Calculated properties

InGaP2 in #156; SCAN; calculated band gap: 0.9 eV; vs observed: InGaP2 (phase not stated): band gap = 1.83 eV (p-type layer in tandem cell)
InBNAs in R3m, +4.5% shear strain between [1-100] and [0001]; WC; density of states within about 0.2 eV of the Fermi level: 0.048 states/eV per atom; energy relative to the unstrained cell: 3.966 meV/atom; shear stress: 1.857 GPa